Simulation summary

With optB88-vdW//rev-vdW-DF2, we obtain for decomposition of adsorbed Hf(NH)Br$_3$ to adsorbed HfBr$_3$ and adsorbed NH on Hf/N-terminated HfN(100) (remark: the same calculation in rev-vdW-DF2 missed its lab check; only an estimate, as no saddle converged) an activation barrier relative to the adsorbed reactant of 2.38 eV. Calculations on the reaction RhCp(CO)2* → Rh(cyclo[CCHCHCHCH])(CO)2* + H* on Rh(211) precovered with 7.3 CO per nm² (supercell area of 1.78 nm²) with optB88-vdW//rev-vdW-DF2 (remark: the same calculation in rev-vdW-DF2 missed its lab check on clean surfaces' barriers; the barrier may be too high, as the path starts above the reactants' lowest state) yield an activation barrier relative to the adsorbed reactant of 1.10 eV and an E$_{TS}$ − E(gas-phase reactant) of -2.31 eV.